First-principles data

CHCCCCH* on Mo(110) / rev-vdW-DF2 / shortest bond from adsorbate C to surface Mo: 2.16 Å / C-H bond length within the adsorbate: 1.10 Å / longest C-C bond length within the adsorbate: 1.47 Å
CH3C(CH2)2NH2 on Mo/N-terminated β-Mo2N(001) / rev-vdW-DF2 / shortest bond from adsorbate C to surface Mo: 2.22 Å / shortest bond from adsorbate H to surface Mo: 2.14 Å / shortest bond from adsorbate N to surface Mo: 2.22 Å / longest C-C bond length within the adsorbate: 1.54 Å / C-N bond length within the adsorbate: 1.51 Å